We ran r2SCAN on HSE06 geometries on substitutional Sb on the La site in A-type La2O3 (charge +1, spin 1/2, about C3v symmetry, nucleus: Sb with 4 O at 1.99 Å, part of the defect and with the most spin) (remark: this charge is never the stable one) and found that its ¹²¹Sb NQCC is 130 MHz and its net unpaired spin inside the atomic Voronoi polyhedron is 0.364 electrons.